Within r2SCAN, a free-standing 2D crystal of tetragonal CoI2Pd5 (I4/mmm, No. 139) (N = 2 layers) (remark: doubtful: the cells may be in different spin or electronic states, so their differences needn't come from the stated change) is found to have an average DOS within approximately ±0.2 eV of the Fermi level of 0.866 states/eV per atom, a spin polarization near the Fermi level of -38.76 % and a maximum site-projected spin moment of 2.487 Bohr magnetons.

NbSiC2 (R3m) was studied in PBE, where its average DOS within approximately ±0.2 eV of the Fermi level equals 0.463 states/eV per atom and its avg. Fermi velocity vF equals 3.378 10⁵ m/s.

Within PBEsol, a (110) slab of tetragonal CrHfN2W2 (P4mm, No. 99) (6.4 Å thick layer) (remark: doubtful) is found to have an average DOS within approximately ±0.2 eV of the Fermi level of 0.577 states/eV per atom.

Within LDA, a (100) slab of orthorhombic CGe2Si (Pmn21, No. 31) (9.3 Å thick layer) is found to have an average DOS within approximately ±0.2 eV of the Fermi level of 0.263 states/eV per atom.

Within PBEsol, a (101) slab of CuAl2-type NiZr2 (10.2 Å thick layer) is found to have an average DOS within approximately ±0.2 eV of the Fermi level of 1.207 states/eV per atom.

Within PBEsol, a (100) slab of tetragonal CGe2Si3 (I-4m2, No. 119) (5.4 Å thick layer) is found to have an average DOS within approximately ±0.2 eV of the Fermi level of 0.421 states/eV per atom.

Within revPBE, a (11-20) slab of rhombohedral CGeSi2 (R3m, No. 160) (8.4 Å thick layer) (remark: doubtful) is found to have an average DOS within approximately ±0.2 eV of the Fermi level of 0.287 states/eV per atom.

Within r2SCAN, a (100) slab of monoclinic Cu5Ir (C2/m, No. 12) (6.3 Å thick layer) is found to have an average DOS within approximately ±0.2 eV of the Fermi level of 0.597 states/eV per atom.

Within PBEsol, a (111)-oriented slab of Pt3Ti (thickness of about 9 Å, with substitution of the outermost Pt by Ir) is found to have an average DOS within approximately ±0.2 eV of the Fermi level of 0.832 states/eV per atom.

A (110) slab of fcc Cu (5.0 Å thick layer) was studied in LDA (VWN) (remark: doubtful), where its average DOS within approximately ±0.2 eV of the Fermi level equals 0.376 states/eV per atom.

Within PBEsol, the (001) surface of PtCu4 (Immm) (19.5 Å film) is found to have an average DOS within approximately ±0.2 eV of the Fermi level of 0.387 states/eV per atom.

Within PBE, a (111) slab of Cu3Au-type Pt3Sc (4.6 Å thick layer) is found to have an average DOS within approximately ±0.2 eV of the Fermi level of 1.157 states/eV per atom.

Within WC, a (100)-oriented slab of CuNi (slab thickness ca. 8 Å, Miller indices {111} in the underlying cubic lattice, Pd substitution at the outermost Cu positions) (remark: doubtful) is found to have an average DOS within approximately ±0.2 eV of the Fermi level of 1.395 states/eV per atom and a maximum site-projected spin moment of 0.576 Bohr magnetons.

A (110) film of LaAu2 (about 8 Å thick, with Zn for the outermost Au) was studied in r2SCAN, where its average DOS within approximately ±0.2 eV of the Fermi level equals 0.712 states/eV per atom.

Within vdW-DF-cx, RuNiAl2 (P4/mmm) is found to have an average DOS within approximately ±0.2 eV of the Fermi level of 0.350 states/eV per atom and an avg. Fermi velocity vF of 5.338 10⁵ m/s.

Sr2AgO4 (I4/mmm) was studied in AM05 (remark: doubtful), where its average DOS within approximately ±0.2 eV of the Fermi level equals 0.211 states/eV per atom.

Within RPBE, a (100) film of TiIrO4 (about 10 Å thick ({110} on the underlying tetragonal axes)) is found to have an average DOS within approximately ±0.2 eV of the Fermi level of 0.601 states/eV per atom.

Within PBEsol, a (100) slab of orthorhombic GeNi (Pnma, No. 62) (10.8 Å thick layer) (remark: doubtful) is found to have an average DOS within approximately ±0.2 eV of the Fermi level of 0.444 states/eV per atom.

A (100) slab of orthorhombic Te (Cmmm, No. 65) (11.3 Å thick layer) was studied in PBEsol (remark: doubtful), where its average DOS within approximately ±0.2 eV of the Fermi level equals 0.492 states/eV per atom.

Within LDA, a (001)-oriented slab of In (thickness of about 13 Å, with substitution of the outermost In by Ag) (remark: doubtful) is found to have an average DOS within approximately ±0.2 eV of the Fermi level of 0.342 states/eV per atom.

Within PBE, the (110) surface of B2 MgAu (Pm-3m) (9.3 Å film) is found to have an average DOS within approximately ±0.2 eV of the Fermi level of 0.345 states/eV per atom.

orthorhombic GeSiTi (Imm2, No. 44) was studied in PBE, where its average DOS within approximately ±0.2 eV of the Fermi level equals 0.525 states/eV per atom and its avg. Fermi velocity vF equals 5.682 10⁵ m/s.

A (11-20) slab of hexagonal N2TaW (P-6m2, No. 187) (5.8 Å thick layer) was studied in PBEsol, where its average DOS within approximately ±0.2 eV of the Fermi level equals 0.593 states/eV per atom.

Within LDA, a (010) slab of orthorhombic B2CrW (Amm2, No. 38) (7.6 Å thick layer) (remark: doubtful) is found to have an average DOS within approximately ±0.2 eV of the Fermi level of 0.720 states/eV per atom.